formula  space group  method  result
orthorhombic EuNi<sub>4</sub>Cu  Cmmm, orthorhombic  DFT-r2SCAN  crystallographic density D<sub>x</sub> 8.96 g/cm3; energy above the convex hull of competing phases 25 meV atom⁻¹; cohesive energy (E<sub>coh</sub>) 4.22 eV per atom; electronic density of states at the Fermi level N(E<sub>F</sub>) 1.46 per eV per atom
tetragonal CsNaMn<sub>2</sub>As<sub>2</sub>  P4mm, tetragonal  DFT-r2SCAN  crystallographic density D<sub>x</sub> 4.28 g/cm3; energy above the convex hull of competing phases 23 meV atom⁻¹; cohesive energy (E<sub>coh</sub>) 2.97 eV per atom